First-principles data

r2SCAN on HSE06 geometries gives Si on B's site next to interstitial H in BN (space group F-43m) (charge +1, spin 1/2, about C3v symmetry, nucleus: B with 4 N at 1.53 to 1.60 Å and 1 H at 1.60 Å, 1.6 Å from the atom with the most spin, mean of 3 alike) (remark: this charge is never the stable one) a C$_{Q}$(¹¹B) of -0.61 MHz and a net spin within the atom's Voronoi cell of 0.001 electrons. RPBE//rev-vdW-DF2 predicts that the reaction HCHO* → HCO* + H* on Mo(110) precovered with 1.7 PhEt per nm² (1.75 nm² cell, PhEt: ethylbenzene) (remark: not checked against measurements; the search may have missed a lower arrangement of the layer) has an energy change of the surface reaction, each species adsorbed on its own of -0.46 eV. r2SCAN on r2SCAN+rVV10 geometries predicts that a C atom (in C2H3O2; bonded to 2 O and C) of the adsorbed product of the step OH* + AcOH → OAc* + H2O on hydroxylated bixbyite In2O3(111), with 3.4 bridging OH per nm² (coverage 0.56 per nm²) (remark: the product may have lower forms; less sure, as electrons probably drifted into a level that the hole pulls down) has a Bader atomic charge q(C) in the core-hole final state, hole charge counted of 0.48 e and a gain in QTAIM electron population of the adsorbate due to the core hole (exaggerates the charge transfer) of 0.28. HSE06 hybrid DFT gives interstitial O atom in the vicinity of the a-Al$_{2}$O$_{3}$/a-InGaZnO$_{4}$ interface (0.9 Å into the amorphous Al2O3 from interface 2, bonded to 2 O at charge +2, bonded to 3 Al at charge -2) (remark: one site in one model; not converged with the cell's size; this method missed its lab check; includes rebonding) a mass-weighted distortion ΔQ (0/-2) of 12.4 amu^½ Å.